Simulation summary

[DFT-PBEsol] layered hexagonal (held flat) AlN with Ca on 8.33% of the cation sites and Ti on 8.33% of the cation sites, clamped to the wurtzite phase's (0001) plane at -3% biaxial strain, one quasi-random Al40Ca4Ti4N48 cell (remark: not checked against measurements): a-axis lattice parameter = 3.092 Å, cell parameter c = 4.659 Å
[RPBE] Ge substituting for Cu at the Σ5 (310)[001] symmetric tilt grain boundary in fcc Cu, one Ge atom per 0.20 nm² of boundary, pulled along its normal at 0 K with the lateral lattice held, 40-site bicrystal 3.6 Å across at its narrowest with boundaries 12 Å apart (remark: not checked against measurements): ideal tensile strength change vs. pristine GB = -19.1 %
[HISS] N on O's site with added H near the interface of amorphous HfO2 on amorphous InGa3Zn2O8, 0.6 Å into the amorphous InGa3Zn2O8 from interface 1 (remark: one site in one model; a metastable level in HSE06; the passivant doesn't stay bonded at the defect; the same calculation in HSE06 missed its lab check): (+1/0) charge transition level above the a-InGa3Zn2O8 VBM = 2.08 eV
[r2SCAN on HSE06 geometries] diamond (carbon), pair made of Al at a substitutional site and S at a substitutional site, charge 0, spin 1/2, about Cs symmetry, nucleus: Al with 6 C at 1.74 to 2.33 Å and 1 S at 2.01 Å, part of the defect, 2.01 Å from the atom with the most spin (remark: the isotropic part lacks core polarization): isotropic hyperfine parameter a for ²⁷Al = 2.44 MHz, axial part b of the aluminum-27 hyperfine interaction (A∥ = A_iso + 2b) = -0.61 MHz
[HSE06 ΔSCF on r2SCAN geometries] monoclinic HfO2 (P21/c), S on O's site next to Ti on Hf's site, charge 0, on the O site with 4 Hf at 2.14 to 2.25 Å, atom: Hf with 6 O at 2.02 to 2.26 Å and 1 S at 2.48 Å, 2.5 Å from the defect (remark: such values missed their lab check, which had only other elements; the frozen core may make Hf's shifts 10 to 20% too large): change in hafnium 4f binding energy from its perfect-crystal value = -0.39 eV
[LAK on r2SCAN geometries] a-In–Ga–Zn–O with cation ratio In:Ga:Zn = 5:1:6, O atom (bonded to 1 In and 3 Zn; 3.10 Å from the defect) at interstitial H (charge -1; as H on metal; nearest metals Zn at 1.6 Å, In at 2.0 Å, Zn at 2.4 Å, Zn at 2.6 Å and Zn at 3.2 Å) (remark: such values missed their lab check; a learned potential made the glass; usually not the lowest form at this charge; includes a lasting rearrangement of the glass): ¹⁷O C_Q = -4.29 MHz
[DFT-HSE06] an N dangling bond (backed by three Ga) near the interface of SiO2 on the polar faces of GaN, 0.9 Å into the GaN from interface 2, the N face, (000-1), of GaN against SiO2, total charge 0, reaction: N-H → bare N + H on a nearby anion (remark: one path at one site in one model; the products have a lower arrangement; not checked against measurements): back-reaction barrier, Eb,rev = 0.13 eV, energy of the final state relative to the initial state = 0.98 eV
[r2SCAN+rVV10 with HSE06 band edges] 1T-hafnium disulphide (P-3m1, #164), interstitial Pt atom, at the chemical-potential limit giving the lowest formation energy, Δμ(Pt) = -0.26 eV (elemental reference) (remark: a lower state may be missing; not converged with the cell's size; not checked against measurements): defect formation energy at the valence band maximum (q = +4) = -1.03 eV, defect formation energy at the valence band maximum (q = +3) = -0.79 eV
[DFT-r2SCAN] amorphous InGaZnO4 with a low mass density of 4.75 g cm⁻³, O atom (bonded to 2 In and 1 Zn; 3.19 Å from the defect) at interstitial H (charge -1; as a hydroxyl; nearest metals Zn at 2.6 Å, Zn at 2.7 Å, In at 3.0 Å, Ga at 3.5 Å and In at 3.8 Å) (remark: not checked against measurements; a learned potential made the glass; the structure isn't a minimum in HSE06; metals trap two of the electrons, and in HSE06 such forms are almost never as stable as charge +1; includes a lasting rearrangement of the glass; without the cell's charged background, about 0.2 eV higher per unit of positive charge; with the core hole its sign may differ): initial-state O 1s core-level binding energy shift relative to the O average in the defect-free film = -0.17 eV, O 1s BE shift (initial state only, same atom, defective minus pristine) = 0.21 eV
[DD-PBE0 on HSE06 geometries] wurtzite aluminum nitride, pair made of C substituting for N and Mg substituting for Al, charge q = 0, electron spin 1, symmetry ≈ Cs (remark: such values missed their lab check; the ground state is unsure; not corrected for spin contamination; values under 150 MHz may be the supercell's): ZFS parameter D (spin-spin only) = 16900 MHz, magnitude of the transverse zero-field splitting from dipolar spin-spin coupling alone = 110 MHz
[ωB97M-V//ωB97X-D3(BJ)] the reactant complex of the gas-phase protolysis In(CH3)3 + PH3 → In(CH3)2(PH2) + CH4, singlet (remark: not checked against measurements): enthalpy relative to the separated reactants at 298 K = -26.5 kJ mol⁻¹
[HSE06-D3(BJ)//r2SCAN+rVV10] adsorbate-free bixbyite In2O3(111), etch step COF2(g) → COF (on 1 In and 1 O) + F (on 2 In), with the surface's In-O parted (COF2 breaking its C-F bond), 1.78 nm² slab model (remark: not checked against measurements): product energy minus the sum of the isolated reactant energies = -2.27 eV
[DFT-r2SCAN] wurtzite gallium(III) nitride, pair made of Ca substituting for Ga and an interstitial Be atom, charge +1, C1 but nearly Cs symmetry, local vibrational mode: the 4th highest of 9 found about its light atoms, in a phonon gap (remark: further local modes may be missing): normalized kinetic energy distribution (KED) weight of the N atom contributing most to the mode out of 3 nearby = 0.19, squared amplitude of the normalised mass-weighted eigenvector on a nearby N atom (2nd largest value among 3 such atoms) = 0.19, kinetic energy distribution (KED) fraction for the Be atom in the defect = 0.15, squared amplitude of the normalised mass-weighted eigenvector on one N atom at a distance of 1.67 Å from the defect Be = 0.07, squared amplitude of the normalised mass-weighted eigenvector on one N atom at a distance of 1.68 Å from the defect Be = 0.06, modal KE fraction (nearby N, 3rd highest value of 3) = 0.05
[r2SCAN ΔSCF] diamond-cubic germanium (Fd-3m, #227), pair made of Ga at a substitutional site and an interstitial F atom, at the measured lattice, charge 0, atom: F with 1 Ge at 1.86 Å and 1 Ga at 1.93 Å, part of the defect (remark: such values missed their lab check, which had only other elements; one k-point can split like atoms by about 0.3 eV): F 1s core-level shift with respect to the fluorine interstitial in the -1 charge state = 3.30 eV, initial-state F 1s binding-energy shift with respect to the F interstitial with charge -1 = 2.78 eV, final-state component of the F 1s CLS (vs. F_i with q = -1) = 0.52 eV
[transition-state theory on rev-vdW-DF2//r2SCAN+rVV10] adsorbate-free Rh(111), reaction Et* → CH2=CH2* + H* (ligand's decomposition on a metal; following C2H6 → Et* + H), lateral cell area of 0.99 nm² (remark: its electronic state is in doubt; r2SCAN+rVV10's magnetism here may be an artefact): log10 of the rate constant in s⁻¹ at 100 °C = 9.1, log10 of the rate constant in s⁻¹ at 200 °C = 9.9, log10 of the rate constant in s⁻¹ at 300 °C = 10.4, log10 of the rate constant in s⁻¹ at 400 °C = 10.7
[HSE06 on r2SCAN geometries] amorphous In-Zn oxide (In:Zn = 5:1), O atom (bonded to 4 In; 2.70 Å from the defect) at interstitial H (charge -1; as H on metal; nearest metals In at 1.8 Å, In at 1.9 Å, Zn at 2.2 Å, Zn at 3.5 Å and In at 3.5 Å) (remark: such values missed their lab check; a learned potential made the glass; usually not the lowest form at this charge): ¹⁷O C_Q = 3.34 MHz
[optB88-vdW//rev-vdW-DF2] CH2CN* → CH2* + CN* on Hf/N-terminated HfN(100) (remark: not checked against measurements): energy of reaction with all species adsorbed separately = 0.63 eV
[r2SCAN+rVV10] SiOₓ (amorphous, x = 1.75, cell formula Si40O70), reaction Si-Si + NH3 → Si-NH2 + H-Si of one molecule with one Si-Si bond, lowest obtained in a survey of bonds of the same type (remark: barely checked against measurements; the glass is a bond-switching model; probably about 0.2 eV too low, to judge by coupled cluster on molecules): E(TS) − E(free molecule) − E(empty glass) = 1.32 eV
[LAK on r2SCAN+rVV10 geometries] 2H-MoTe2 (P63/mmc) with 12.5% of the Mo atoms replaced by Re (1.6×10²¹ cm⁻³), bulk layered material, dopants in the neutral charge state, periodically repeated, pristine-host r2SCAN+rVV10 cell, C2v (mm2) point symmetry at the dopant site, without SOC (remark: not checked against measurements; another form is close in energy, and other methods may prefer it): energy shift of the lowest minority-spin split CBM level relative to the undoped host = -0.096 eV, spectral wt. (lowest CB-edge sublevel, minority spin) = 53 %, energy of the second-lowest minority-spin CBM-derived level relative to the undoped CBM = 0.050 eV, minority-spin spectral weight of the second-lowest CBM sublevel = 34 %
[r2SCAN+rVV10] P21/c Hf0.5Zr0.5O2 with 6.25% of the cations replaced by Sc and 6.25% by P, fully relaxed, single Hf14Zr14Sc2P2O64 SQS (remark: not checked against measurements): isotropic aggregate bulk modulus, (KV + KR)/2 = 197 GPa, VRH shear modulus = 83 GPa
[r2SCAN+rVV10] freestanding (111)-oriented HfO2 thin film 6 cation layers thick, cut from the ferroelectric orthorhombic Pca2_1 phase, polar axis c, with 1 × (OH⁻ added on the positive face and H⁺ added on the negative face), doped with 1 Ti for Hf per 45 Å² cell, dopants in the middle layers (remark: not checked against measurements): mean change on doping in the bond vectors of cation layer 1, counted from the polarization's positive face = 0.00 Å, mean change on doping in the bond vectors of cation layer 2, counted from the polarization's positive face = 0.01 Å, mean change on doping in the bond vectors of cation layer 3, counted from the polarization's positive face = 0.03 Å, mean change on doping in the bond vectors of cation layer 4, counted from the polarization's positive face = 0.07 Å, mean change on doping in the bond vectors of cation layer 5, counted from the polarization's positive face = 0.03 Å, mean change on doping in the bond vectors of cation layer 6, counted from the polarization's positive face = 0.01 Å
[BEEF-vdW + harmonic transition-state theory on rescaled rev-vdW-DF2 geometries and vibrations] O ingress at the Si-terminated (011) face of IrSi, a, b, c labelled so that b < a < c, most weakly bound adatom of the O layer at 10.2 atoms per square nanometre (8 per cell), all other adatoms left adsorbed, from the lowest-energy site on the surface to the lowest-energy site no deeper than 2.15 Å (remark: not checked against measurements; the layer reconstructs the surface, and other reconstructions may be lower; a whole plane shifted sideways, so it may depend on the slab's size; the highest saddle may be that of a move along the surface; the saddle leads to a state with a displaced host atom): log₁₀(k/s⁻¹) at 200 °C = -15.4, log₁₀(k/s⁻¹) at 300 °C = -10.5, log₁₀(k/s⁻¹) at 400 °C = -7.0
[DFT-HSE06] a Si dangling bond (backed by three N) with Al in place of the Si near the interface of Si3N4 on the polar faces of Al0.25Ga0.75N, 1.0 Å into the amorphous Si3N4 from interface 2, the N face, (000-1), of Al0.25Ga0.75N against Si3N4 (remark: one site in one model; shallow levels aren't counted): charge state stable throughout the band gap of Al0.25Ga0.75N = 0.00 e
[r2SCAN on HSE06 geometries] sinoite (disilicon dinitride oxide), pair made of C substituting for N and P substituting for Si, charge +1, spin 1/2, about C1 symmetry, nucleus: Si with 1 O at 1.62 Å, 2 N at 1.71 to 1.72 Å and 1 C at 1.83 Å, 1.83 Å from the atom with the most spin, mean of 2 alike: ∫(ρ↑ − ρ↓) dV over the atom's Voronoi cell = 0.004 electrons